Computed values

compound	space group	theory	result
InAu₁₄Cr	Amm2	r²SCAN	energy of formation -0.04 eV/atom
Al₂Ca₃P₄	C2/c	r²SCAN	mean Bader basin volume (Ca) 14.2 Å³; mean Bader basin volume (Al) 6.2 Å³; mean Bader basin volume (P) 36.4 Å³